Calculated properties

Task: estimate the r2SCAN+rVV10 result for the ligand transfer F* + SiI4 → I* + SiFI3, which hands I to a top Hf atom (originally bonded to 6 F) on HfF4(100) (1.52 nm² cell).
Answer: interatomic I-Hf distance in the activated complex (bond made by the reaction) 2.92 Å, interatomic Si-F distance in the activated complex (bond made by the reaction) 1.85 Å, Si-I separation at the saddle point (bond broken in the reaction) 2.88 Å, F-Hf separation at the saddle point (bond broken in the reaction) 2.11 Å and lower bound on the imaginary frequency of the transition state 31 cm^-1